Calculated properties

* TiSnS2Se2 (space group Pm), under 2 GPa: r2SCAN+D3(BJ) average DOS within approximately ±0.2 eV of the Fermi level 0.203 states/eV per atom